{"compound": "Fe2LaCaO6", "space_group": "P21/m, No. 11", "method": "DFT-HSE06", "theoretical minimum direct band gap [eV]": 0.27}
{"compound": "YZrRu2", "space_group": "P4/mmm", "system": "99Ru Mössbauer spectrum", "method": "DFT-r2SCAN", "chemical isomer shift of Ru relative to ruthenium metal [mm/s]": -0.13, "quadrupolar coupling constant at the Ru nucleus [mm/s]": -0.07, "principal component of the electric field gradient at the ruthenium site [×10²¹ V/m²]": -0.89, "Ru-site field-gradient asymmetry parameter": 0.84}